DFT results

- RuO(CH₂CHCHCH₂)(ads) → Ru(CH₂CHCHCH₂)(ads) + O(ads) on the Ru(101̄1) surface: RPBE//rev-vdW-DF2 (remark: this method puts whole depositions too far uphill) reaction energy for separately adsorbed reactants and products -0.29 eV
- surface step CHCHCHCHCH* + O* → CHCHCCHCH* + OH* on the (110) face of molybdenum: optB88-vdW//rev-vdW-DF2 (remark: not checked against measurements) reaction energy for separately adsorbed reactants and products 0.70 eV
- loss of one Br atom from adsorbed Ti(NH₃)Br to the N/Ti-terminated TiN(100) surface, leaving Ti(NH₃)* and Br*: optB88-vdW//rev-vdW-DF2 (remark: this method puts whole depositions too far uphill) reaction energy for separately adsorbed reactants and products 1.10 eV
- Si₂H₆(ads) → SiH₃SiH₂(ads) + H(ads) on the Cu(111) surface: rev-vdW-DF2 (remark: not checked against measurements; an adsorbate has partly split) reaction energy for separately adsorbed reactants and products -0.14 eV
- OH-terminated amorphous SiO₂ (4.1 OH nm⁻²), reaction O-[C4H12NSi]* + HfCl4 → O-HfCl3* + [C4H12NSi]Cl at a full inhibitor layer of bis(dimethylamino)dimethylsilane (bound by SiMe2(NMe2)2 + H* → SiC4H12N* + C2H7N; 2.1 per nm²), slab cell with a surface area of 1.45 nm²: r2SCAN+rVV10 (remark: not checked against measurements; one patch of a glass that a learned potential made; other bonds change too; the slab has a lower form) adsorbed-product state energy with respect to the isolated reactants -0.79 eV, energy of the separated products relative to the separated reactants -0.15 eV
- amorphous Al2O3 with 7.2 OH per nm², reaction [C2H5O]* + MoO2Cl2 → Cl* + [C2H5O]MoO2Cl at a full inhibitor layer of ethanol (bound by EtOH + OH* → C2H5O* + H2O; 5.4 per nm²), 1.11 nm² cell: optB88-vdW//r2SCAN+rVV10 (remark: not checked against measurements; one patch of a glass that a learned potential made; the slab has a lower form) adsorbed-product state energy with respect to the isolated reactants -0.85 eV
- reaction cyclo[CH2CH2CHCHCH]* → CpH* + H* on Si/Ti-terminated C54-TiSi2(131) (axes a < b < c): rev-vdW-DF2 (remark: not checked against measurements) reaction energy for separately adsorbed reactants and products 0.13 eV
- reaction Ir(cyclo[C(CHCH3)CHCHCHCH])(cod)* → Ir(cod)* + cyclo[C(CHCH3)CHCHCHCH]* on Al/Ir-terminated IrAl(110), cod: 1,5-cyclooctadiene: RPBE//rev-vdW-DF2 (remark: this method puts whole depositions too far uphill) reaction energy for separately adsorbed reactants and products -1.51 eV
- reaction (MeCp)* + O* → cyclo[C(CH2)CHCHCHCH]* + OH* on Rh(211): optB88-vdW//rev-vdW-DF2 (remark: not checked against measurements) reaction energy for separately adsorbed reactants and products -0.39 eV
- dissociation of adsorbed CH₂CCHC(CH₂)OH to adsorbed CH₂CCHC(CH₂)O and H on Sc/Si-terminated ScSi(010) (unit cell with c < a < b): optB88-vdW//rev-vdW-DF2 (remark: not checked against measurements) reaction energy for separately adsorbed reactants and products -1.23 eV
- loss of one H atom from adsorbed C₂H₄ to the Co/Si-terminated CoSi(100) surface, leaving CH₂CH* and H*: RPBE//rev-vdW-DF2 (remark: not checked against measurements) reaction energy for separately adsorbed reactants and products 0.27 eV
- the reaction chain-C6* → CCCC* + C2* on Al/Co-terminated CoAl(110), chain-C6: a chain of bare carbon atoms: optB88-vdW//rev-vdW-DF2 (remark: not checked against measurements; the program warned about an electronic state) reaction energy for separately adsorbed reactants and products 0.08 eV
- amorphous WO₃ surface bearing 4.1 OH groups per square nanometer, a model of the native oxide on W metal, reaction [C2H3O2]* + MoO2Cl2 → Cl* + [C2H3O2]MoO2Cl at a full inhibitor layer of acetic acid (bound by AcOH + OH* → C2H3O2* + H2O; 3.4 per nm²), less one molecule per cell,, slab cell with a surface area of 1.46 nm²: rev-vdW-DF2//r2SCAN+rVV10 (remark: not checked against measurements; one patch of a glass that a learned potential made) adsorbed-product state energy with respect to the isolated reactants -0.61 eV, energy of the separated products relative to the separated reactants -0.02 eV
- Sc(CH₃NCH₂)* → Sc* + CH₃NCH₂* on the Al/Sc-terminated (111) surface of Al₃Sc: RPBE//rev-vdW-DF2 (remark: this method puts whole depositions too far uphill) reaction energy for separately adsorbed reactants and products 0.53 eV
- bare W(110), reaction Mo(NMe2)4 → Mo(NMe2)3* + NMe2* (Mo(NMe2)4 = tetrakis(dimethylamido)molybdenum) at a full inhibitor layer of butanethiol (bound by BuSH → C4H9* + S* + ½ H2; 2.7 per nm²), 1.48 nm² cell: r2SCAN+rVV10 (remark: not checked against measurements; the inhibitors move aside, over an unknown barrier) adsorbed-product state energy with respect to the isolated reactants -0.51 eV
- CH₃CH(C)NCHCNCCH₂(ads) → CH₃CH(C)NCHCNCCH(ads) + H(ads) on the Ni(111) surface: RPBE//rev-vdW-DF2 (remark: not checked against measurements) reaction energy for separately adsorbed reactants and products -0.18 eV